DFT results

When a surface Ir atom (bonded to H and 9 Ir, and to Al of the adsorbate; 1.1 Å below the adsorbate-free surface's top heavy atom) beside reacted AlHMe2 (split into CH3Al (on Ir and O), H (on Ir) and CH3 (on O)) on 0.25 ML O(fcc)/Ir(111)-(2×2) (surface coverage 0.98 nm⁻²) is calculated with RPBE ΔSCF on r2SCAN+rVV10 geometries (remark: its lab check passed, but had no case like this; other products may be lower), the Fermi-referenced Ir 4f7/2 XPS binding energy calibrated to a single measured peak is 60.56 eV and the binding energy offset of the iridium 4f7/2 photoemission peak from the substrate's own peak is -0.25 eV. We ran PBEsol + Landauer transport on Cu substituting for Ni at the (110) twin boundary in MnP-type NiSi (1.47 solute atoms per nm²) (remark: the same calculation in r2SCAN missed its lab check on pure metals' clean boundaries; may not be converged) and found that its change in specific resistance relative to the clean grain boundary is -0.040 fΩ m², its RA product is 1.11 fΩ m², its ⟨R⟩, average electron reflection probability is 40.6 % and its G/A (Landauer) is 0.3667 ×10¹⁵ S/m². When an O atom (bonded to 3 In and 1 Ga; 3.59 Å from the defect) at an O vacancy (charge 0; the missing O was bonded to 2 In and 1 Ga; nearest metals Ga at 1.7 Å, In at 2.0 Å, In at 2.5 Å, Zn at 2.9 Å and In at 3.0 Å) in amorphous InGaZnO4 generated with a cooling rate of 270 K/ps is calculated with r²SCAN (remark: such values missed their lab check; a learned potential made the glass), the oxygen-17 quadrupolar coupling C_Q is 1.27 MHz and the ηQ is 0.75. We ran r2SCAN+rVV10 on the reaction HfCl4 → HfCl3* + Cl* (dissociative adsorption) on monolayer h-BN (1.35 nm² cell) (remark: the saddle may be that of another motion) and found that its change in the supercell dipole moment along the outward surface normal from the pre-reaction surface to the TS is -0.78 e Å.